DFT results

Q: What does PBE force theorem, mean field give for rhombohedral Fe<sub>8</sub>P (space group R-3) (transition: Curie)?
A: The mean-field Curie temperature by the force theorem is 1624 K.

Q: What does PBE force theorem, mean field give for hexagonal Co<sub>3</sub>Ni (space group P6<sub>3</sub>/mmc) (transition: Curie)?
A: The mean-field Curie temperature by the force theorem is 1676 K.

Q: What does PBE force theorem, mean field give for half-Heusler MnPdSb (space group F-43m) (transition: Curie)?
A: The mean-field Curie temperature by the force theorem is 711 K.

Q: What does PBE force theorem, mean field give for Cs4CaCr3I12 (space group Im-3) (transition: Curie)?
A: The mean-field Curie temperature by the force theorem is 405 K.

Task: estimate the PBE force theorem, mean field result for tetragonal Co<sub>6</sub>Y (space group P4<sub>2</sub>/mnm) (transition: Curie).
Answer: mean-field Curie temperature by the force theorem 1392 K

Q: What does PBE force theorem, mean field give for Heusler Co2FeGe (space group Fm-3m) (transition: Curie)?
A: The mean-field Curie temperature by the force theorem is 1261 K.

Q: What does PBE force theorem, mean field give for rhombohedral GaGeMn<sub>2</sub>Ni<sub>4</sub> (space group R-3m) (transition: Curie)?
A: The mean-field Curie temperature by the force theorem is 571 K.

Task: estimate the PBE force theorem, mean field result for monoclinic Cr<sub>5</sub>KSe<sub>8</sub> (space group P2/m) (transition: Curie).
Answer: mean-field Curie temperature by the force theorem 205 K